PBEsol predicts that CuZnGe (F-43m) has a resistivity at 300 K of 7.7 μΩ cm. TASK gives Al3BSb4 (R3m) a density of states within about 0.2 eV of the Fermi level of 0.019 states/eV per atom. r2SCAN gives KNa3C4N4 (Fmm2) (remark: doubtful: the cell and its end members may not have kept one structure) an energy of mixing from NaCN and KCN in the Pmmn structure of 9.313 meV/atom. HSE06 gives Mg2ZnHg3Se3Te3 (Cm) a volume of 30.3 Å³/atom. PBEsol predicts that SrAuP (Cmc2_1) has a volume of 23.8 Å³/atom. PBEsol gives Ir3Cu (P4/mmm) an elastic constant C13 of 229.8 GPa, an elastic constant C33 of 386.2 GPa, an elastic constant C44 of 192.2 GPa, a Drude plasma energy (mean over directions) of 7.022 eV, a Drude plasma energy (in the basal plane) of 7.344 eV and a Drude plasma energy (along c) of 6.329 eV. PET-OMat-S (machine-learned potential) predicts that NaMoTl2F6 (Fm-3m) (-1% biaxial strain in the (111) plane) has an energy relative to the unstrained cell of 0.655 meV/atom and a mean in-plane stress, positive in tension of -0.610 GPa. r2SCAN gives Na3Mg2BiO6 (C2/m) an electron effective mass of 0.47 m_e.